Computed values

Calculations on the sodium scandium sulfide NaSc3S4 (space group R-3m, #166) with r2SCAN yield a mean surface energy of the equilibrium morphology of 0.55 J/m², a flatness of the crystal's equilibrium form of 1.049, a particle elongation (Gibbs–Wulff construction) of 1, an equilibrium morphology sphericity of 0.83 and an E_form (5 nm NP) of -1.971 eV per atom.
Calculations on intermetallic CaTmIn6 (space group P4/mmm, #123) with r2SCAN yield a density of 7.55 g/cm3, an energy relative to competing phases of 19 meV atom⁻¹ and a DOS at the Fermi level of 0.48 per eV per atom.
Calculations on the (11-20) surface plane of BaSiF6 (barium silicofluoride) (space group R-3m, #166) with r2SCAN yield an ionisation energy of 9.11 eV.
Calculations on melilite-type strontium magnesium disilicate with r2SCAN yield an energy of the self-trapped hole level above the valence band maximum of 2.34 eV and an EST (hole) of 0.972 eV.
With LDA, we obtain for a neutral vacant Sc site in intermetallic Sc2PdAl8 (space group P4/mmm, #123) (scandium-rich environment) a defect formation energy of 2.34 eV.
Calculations on the (103) surface plane of lanthanum nickel tin antimonide LaNi2SnSb (space group P4/nmm, #129) (ISPIN = 1) with r2SCAN yield a surface energy γ of 1.08 J/m².
Calculations on the (01-12) CsSbTe2 surface (space group R-3m, #166) with r²SCAN+rVV10 yield a surface energy γ of 0.28 J/m².
With r²SCAN+rVV10, we obtain for the (12-32) surface plane of CsUF6 (cesium hexafluorouranate(V)) (space group R-3, #148) a surface energy γ of 0.25 J/m².
With r²SCAN+rVV10, we obtain for the (110) surface plane of cesium terbium fluoride Cs3TbF6 (space group Fm-3m, #225) (remark: the crystal distorts in a learned potential; 4f levels left out) a semi-local DFT electron affinity (EA) of 0.82 eV and an E_vac − E_VBM (semilocal DFT) of 7.29 eV.
With constrained RPA (on r²SCAN's bands without spin), we obtain for the strontium copper fluoride SrCuF4 (space group I4/mcm, #140) (bands: r2scan) a partially screened Coulomb interaction U of the frontier d bands (cRPA) of 6.8 eV, a U_cRPA/W for the frontier d states of 20.76 and an energy needed to transfer an electron from one ion to another, normalized by its orbitals' broadening from hopping of 26.99.
Calculations on CdGaON (space group Pca21) with r²SCAN+rVV10 yield a calculated electronic band gap of 0.84 eV.
Calculations on the molybdenum iridium boride Mo2IrB2 (space group Pnnm, #58) with r2SCAN yield a density of 12.04 g/cm3, an energy relative to competing phases of 43 meV atom⁻¹, a cohesive energy (E_coh) of 6.58 eV per atom and a DOS at the Fermi level of 0.47 per eV per atom.
With r2SCAN, we obtain for the (001) Zr3AsTe3 surface (space group P21/m, #11) an OH adsorption energy (r2SCAN) of -1.24 eV.
With r²SCAN+rVV10, we obtain for the (12-32) rhombohedral lanthanum aluminum oxide surface a surface energy γ of 1.87 J/m².
With r²SCAN+rVV10, we obtain for ordered Cs0.5Na2.5As (space group P3m1, #156) a density of 2.76 g/cm3, an energy relative to competing phases of 36 meV atom⁻¹ and a cohesive energy (E_coh) of 2.07 eV per atom.
Calculations on the calcium holmium tantalum oxide Ca2HoTaO6 (space group P21/c, #14) with HSE06 yield a density of 6.67 g/cm3 and an energy relative to competing phases of 1 meV atom⁻¹.
Calculations on half-Heusler TiRhSb (space group F-43m) with r2SCAN yield a ΔEf of -0.94 eV per atom.
With r2SCAN, we obtain for the lanthanum aluminum telluride La2AlTe (space group Cmcm, #63) a K0 of 53 GPa.
With r²SCAN+rVV10, we obtain for the silver bismuth telluride Ag3BiTe4 (space group I-42m, #121) a density of 6.51 g/cm3, an energy relative to competing phases of 135 meV atom⁻¹, a cohesive energy (E_coh) of 2.75 eV per atom and a DOS at the Fermi level of 0.46 per eV per atom.
With r²SCAN+rVV10, we obtain for the calcium gallium germanide CaGaGe (space group P63/mmc, #194) a magnetization M of 0.00 μB/atom.
With rev-vdW-DF2, we obtain for InGeTe (space group R-3m, #166) a magnetization M of 0.00 μB/atom.
Calculations on the (112) intermetallic La2Zn7Al surface (space group P-4m2, #115) with r2SCAN (remark: on (112), N next to La, H to La and Zn) yield an Ea(NH3(g) dissociative adsorption, r2SCAN) of 0.32 eV, a r²SCAN barrier height ΔE‡ for dissociating adsorbed NH3 of 1.20 eV and a r2SCAN TS energy for NH3 dissociation relative to the gas-phase molecule and clean surface of 0.321 eV.
Calculations on the (101) V20Si4C7As surface (space group Cmm2, #35) with r2SCAN yield a surface energy γ of 2.66 J/m².
With r2SCAN, we obtain for ScP3O9 (scandium metaphosphate) (space group P-1, #2) a K0 of 21 GPa.
Calculations on the (112) intermetallic MnNi6Al surface (space group P4/mmm, #123) with r2SCAN yield a r2SCAN molecular adsorption energy of H2S of -0.72 eV.
With r2SCAN, we obtain for KAsO2NH (space group R-3) a magnetization M of 0.00 μB/atom.
Calculations on the samarium palladium antimonide SmPdSb2 (space group P4/nmm, #129) with r2SCAN yield a K0 of 73 GPa.
With r²SCAN+rVV10, we obtain for intermetallic LiEu2Mg (space group P4/mmm, #123) a volume per atom of 32.3 Å3/atom.
With r²SCAN+rVV10, we obtain for the zinc aluminum selenide Zn3Al2Se6 (space group C2, #5) a volume per atom of 23.2 Å3/atom.
With r2SCAN, we obtain for BaLa8CoSi6O26 (space group P3) a modulus of rigidity of 47 GPa and an elastic modulus of 124 GPa.
Calculations on double perovskite barium indium niobate with r2SCAN yield a ΔEf of -2.90 eV per atom.
With r2SCAN, we obtain for the (113) surface plane of palladium gallium phosphide Pd5GaP (space group P4/mmm, #123) a vacuum work function of 4.74 eV.